DFT results

Crystal	Symmetry	System	Theory	Remark	Result
amorphous 4:2:3 indium-gallium-zinc oxide	-	O atom (bonded to 1 In, 1 Ga and 1 Zn; 2.92 Å from the defect) at an O vacancy (charge +2; the missing O was bonded to 2 In, 1 Ga and 1 Zn; nearest metals Ga at 2.0 Å, In at 2.1 Å, In at 2.5 Å, Zn at 2.6 Å and Zn at 3.2 Å)	r²SCAN	not checked against measurements; a learned potential made the glass; without the cell's charged background, about 0.2 eV higher per unit of positive charge; with the core hole its sign may differ	initial-state oxygen 1s core-electron binding energy minus its mean value in the film without defects 0.02 eV; ΔE_B(O 1s, initial state) with respect to the same site in the defect-free cell 0.32 eV
a 4-layer stack of WSe2 in AbA BcB CaC BcB stacking	-	sites lettered from the bottom, anions in capitals	LDA	not checked against measurements	average electrostatic potential at the atoms of layer 2 relative to those of layer 1 (layers numbered from the bottom) -52.0 mV; average electrostatic potential at the atoms of layer 3 relative to those of layer 2 (layers numbered from the bottom) -62.8 mV; average electrostatic potential at the atoms of layer 4 relative to those of layer 3 (layers numbered from the bottom) 49.2 mV
substitutional Mo at a top-layer Ni site of the Ni-terminated δ-Ni2Si(100) surface	-	axes b < a < c	r2SCAN+rVV10 on rescaled rev-vdW-DF2 geometries	the same calculation in rev-vdW-DF2 missed its lab check on pure metals; the clean slab may be magnetic	E_f(Mo_Ni) vs. solid Mo and FM bulk Ni 1.73 eV
methyl-modified amorphous SiO2 (SiOCH surrogate, 2.8 Si-CH3 and 1.4 OH groups/nm²) with O-H* converted to O-MoCl4* by MoCl5 through HCl elimination	-	reaction MoCl4* + H2 → MoHCl3* + HCl, 1.45 nm² cell, gas at 10 Pa	transition-state theory on r2SCAN+rVV10	not checked against measurements; from a constrained structure, not a true saddle; one patch of a glass that a learned potential made; the reference surface relaxed to a lower form; the slab may have a lower form; with estimated vibrations	log₁₀ of the net reaction rate per surface site (s⁻¹) at 150 °C, side reactions ignored -5.5; log₁₀ of the net reaction rate per surface site (s⁻¹) at 250 °C, side reactions ignored -3.7; log₁₀ of the net reaction rate per surface site (s⁻¹) at 350 °C, side reactions ignored -2.4; log₁₀ of the net reaction rate per surface site (s⁻¹) at 450 °C, side reactions ignored -1.5
gas-phase reaction SiH3(NsBu2) + H2O → SiH2(NsBu2)(OH) + H2	-	-	transition-state theory on PBE0-D3(BJ)	not checked against measurements; the barrier from the reactants' complex may be much higher	log10 of the pseudo-first-order rate coefficient (s⁻¹) at 200 °C under 100 Pa of the co-reactant -12.1; log10 of the pseudo-first-order rate coefficient (s⁻¹) at 300 °C under 100 Pa of the co-reactant -9.7; log10 of the pseudo-first-order rate coefficient (s⁻¹) at 400 °C under 100 Pa of the co-reactant -8.0
rhombohedral YOF	R-3m	Ru on Y's site	r²SCAN	the spin is unsure	N_unpaired (q = +3) 2; N_unpaired (q = +2) 1; N_unpaired (q = +1) 0.0; N_unpaired (q = 0) 3; N_unpaired (q = -1) 2; N_unpaired (q = -2) 1
ZrO2:Al (6.25 cat%) in the monoclinic P21/c phase with compensating V_O on 1.56% of sites	-	stress-free, one quasi-random Zr30Al2O63 cell	HSE06	not checked against measurements	shortest pseudocubic lattice parameter 5.144 Å; intermediate pseudocubic lattice parameter 5.159 Å; maximum pseudocubic lattice parameter 5.322 Å
amorphous Ga-Zn oxide (Ga:Zn = 1:2)	-	Zn atom (bonded to 4 O; 3.86 Å from the defect) at an O vacancy holding one H (charge -1; as H on metal; the missing O was bonded to 2 Ga and 1 Zn; nearest metals Ga at 1.6 Å, Ga at 1.7 Å, Zn at 2.1 Å, Zn at 2.6 Å and Zn at 3.5 Å)	r²SCAN	not checked against measurements; a learned potential made the glass; metals trap two of the electrons, and in HSE06 such forms are almost never as stable as charge +1; without the cell's charged background, about 0.2 eV higher per unit of positive charge; with the core hole its sign may differ	initial-state zinc 1s core-electron binding energy minus its mean value in the film without defects 0.12 eV; ΔE_B(Zn 1s, initial state) with respect to the same site in the defect-free cell -0.06 eV
B-Nb2O5	#15	H interstitial defect	HSE06	a lower state may be missing; a further charge may be stable; not checked against measurements	most positive stable charge state 1 e; lowest stable charge state 0.00 e
gaseous BCl2(AsH3)⁻	-	singlet, anion of: (arsine)dichloroboron	ωB97X-D3(BJ)	-	central atom–ligand distance d(B–Cl) 1.869 Å; distance between B and As 2.780 Å; ∠As–B–Cl 119 degrees; angle Cl-B-Cl 106 degrees
InGaZnO4 in the amorphous phase	-	O atom (bonded to 2 In, 1 Ga and 1 Zn; 3.86 Å from the defect) at interstitial H (charge -1; as a hydroxyl; nearest metals Zn at 2.4 Å, Zn at 2.5 Å, In at 2.6 Å, Zn at 3.0 Å and Ga at 3.4 Å)	HSE06 on r2SCAN geometries	such values missed their lab check; a learned potential made the glass; metals trap two of the electrons, and in HSE06 such forms are almost never as stable as charge +1	¹⁷O quadrupolar coupling constant C_Q -2.10 MHz
lanthanum osmium boride LaOs2B2	#70	r2SCAN structure, axes a < b < c	r²SCAN	-	⟨v_F⟩ 4.28 ×10⁵ m/s
entrance complex for the Ir(CO)3 + HCl abstraction channel of the gas-phase H + IrCl(CO)3 reaction	-	doublet	ωB97X-D3(BJ)	-	entropy difference ΔS vs. free reactants (298 K, 1 bar) -101.1 J/(mol K); length of the extra iridium-hydrogen bond connecting the two reaction partners 1.60 Å; MBO of the extra Ir–H bond between the two reactants 0.81; Hirshfeld charge of the first reactant fragment 0.03 e; sum of atomic spin populations over the first reactant 0.88
gas-phase dissociation GaH2(NMe3) → GaH(NMe3) + H	-	-	ωB97M-V//ωB97X-D3(BJ)	not checked against measurements	bond strength (BDE, 0 K) 1.95 eV
gas-phase dissociative ionization e⁻ + HfF4(PMe3) → HfF4 + PMe3⁺ + 2 e⁻	-	-	r2SCAN-D4//ωB97X-D3(BJ)	not checked against measurements	thermochemical threshold at 0 K 8.44 eV
aqueous cleavage of the Ge-Ge bond of Ge(GeH3)(OH)2-GeH3 (a cluster model of germanium) by acid hydrolysis with H3O⁺	-	3 further explicit waters, etchant at 1 mol/L, an alternative to the lowest path found, associative path	ωB97M-V/C-PCM//B3LYP-D4	this method missed its lab check; probably too high, as the hydronium must stay beside the bond; ωB97M-V's barriers for Ge and SiGe are far above those from measured etch rates	Gibbs free energy barrier at 25 °C (largest rise from the reactants or any preceding minimum) 196.7 kJ/mol
gas-phase ion-pair formation e⁻ + Mo(NCMe)2 → Mo(NCMe)⁻ + MeCN⁺ + e⁻	-	NCMe: acetonitrile	CCSD(T)//ωB97X-D3(BJ)	not checked against measurements; a ground state's spin is unsure	thermochemical threshold at 0 K 11.87 eV
α-AlF3	#167	B interstitial defect	r²SCAN	-	Bader charge of the B atom in charge state +3 2.53 e; Bader charge of the B atom in charge state +1 1.02 e; Bader charge of the B atom in charge state 0 0.13 e; Bader charge of the B atom in charge state -1 -0.53 e
diamond cubic Si	Fd-3m	Ga on Si's site next to interstitial Fe, charge 0, spin 3/2, about C3v symmetry, nucleus: Si with 4 Si at 2.35 to 2.36 Å, 4.58 Å from the atom with the most spin, mean of 3 alike	r2SCAN on HSE06 geometries	-	spin density integrated over the atom's Voronoi cell 0.005 electrons
Mo(NH2)(HF) adsorbed on Mo/N-terminated β-Mo2N(001)	-	-	rev-vdW-DF2	this method missed its lab check; some starts fell apart, so it may be short-lived	formation energy relative to Mo(s), HF(g), NH3(g) and H2(g) -0.05 eV
BN	F-43m	Si on B's site next to a vacancy of N, charge +2, atom: Si with 3 N at 1.74 Å, part of the defect	r²SCAN	the vacancy's electrons may be shared out unevenly	Si Bader charge q (ground state) 2.07 e
rutile GeO2	-	O vacancy, charge +1, spin 1/2, about C2v symmetry, nucleus: Ge with 6 O at 1.87 to 1.91 Å, 3.42 Å from the atom with the most spin, mean of 4 alike	HSE06	this charge is never the stable one; the isotropic part lacks core polarization	principal HFCC A(⁷³Ge), smallest in magnitude -10.3 MHz; ⁷³Ge A-tensor principal component (second largest in magnitude) -10.4 MHz; principal ⁷³Ge HFCC of greatest magnitude -11.2 MHz
Ni(111) clean surface	-	reaction MoO2Cl2 → MoO2Cl* + Cl* (dissociative adsorption), 0.83 nm² cell	rev-vdW-DF2//r2SCAN+rVV10	not checked against measurements	energy change on going from the separated reactants to the product -2.09 eV; energy of the product at the best site found, relative to the separated reactants -2.38 eV
the gas-phase insertion Ga(CH3)3 + SiCl2 → Ga(SiCl2CH3)(CH3)2	-	-	ωB97X-D3(BJ)	-	q_Hirshfeld(Ga) in the product 0.43 e; q_Hirshfeld(Si) in the product 0.22 e